Computed values

| compound | space group | system | method | result |
|---|---|---|---|---|
| MgMn$_{2}$Rh$_{3}$ | P4/mmm, No. 123 | cadmium on the magnesium site, sublattice concentration 1/4 | DFT (r2SCAN) | substitution energy 0.72 eV |
| Pd$_{3}$Ni$_{7}$ | P$\bar{6}$m2, No. 187 | silver on the nickel site (site 2 of 4), doped with 14.3% silver | DFT (PBEsol) | lattice constant a 2.621 Å; lattice constant c 20.99 Å; mean distance from the doped site to its 12 nearest neighbours 2.666 Å; change in volume per atom 5.229 % |